Computed values

Q: What does BEEF-vdW give for Ga₂Ge₂InLu₃Ni (No. 38) (remark: doubtful: it includes the strain energy of another functional's geometry)?
A: The formation enthalpy is -0.48 eV atom⁻¹.

Q: What does DFT (LDA) give for MgO₅SrZn₃ (No. 8) (remark: doubtful: it includes the strain energy of another functional's geometry)?
A: The formation enthalpy is -2.24 eV atom⁻¹.

Q: What does DFT-r2SCAN give for Cu₄Hf₃Si₂ (No. 189)?
A: The formation enthalpy is -0.53 eV atom⁻¹.

Q: What does DFT-PBEsol give for Ge5SiC2 (Pm)?
A: The formation enthalpy is 0.51 eV atom⁻¹.

Q: What does DFT-HSE06 give for Co₂Ni₅PdPt (No. 8) (remark: doubtful: the cell isn't fully relaxed)?
A: The formation enthalpy is -0.24 eV atom⁻¹.

Q: What does r²SCAN+rVV10 give for a sheet of CoPt3Se8 (R-3m) (1 layer)?
A: The formation enthalpy is -0.28 eV atom⁻¹.

Task: estimate the r²SCAN+SOC result for IrPdSi₂ (No. 26) (remark: doubtful: it includes the strain energy of another functional's geometry).
Answer: formation enthalpy -0.65 eV atom⁻¹

Task: estimate the SevenNet-0 (machine-learned potential) result for Co₂NiTa (No. 119).
Answer: formation enthalpy -0.24 eV atom⁻¹

Task: estimate the DFT-r2SCAN result for HfMn₈Ta₃ (No. 156) (remark: doubtful).
Answer: formation enthalpy -0.09 eV atom⁻¹

Task: estimate the DFT-PBEsol result for Ba₃Ge₂InZn (No. 15).
Answer: formation enthalpy -0.50 eV atom⁻¹

Q: What does PET-OMAD-S (machine-learned potential) give for Ir₃Mg₂Zr (No. 65)?
A: The formation enthalpy is -0.59 eV atom⁻¹.

Task: estimate the r²SCAN+SOC result for Au₃BiMg₂ (No. 123) (remark: doubtful: it includes the strain energy of another functional's geometry).
Answer: formation enthalpy -0.34 eV atom⁻¹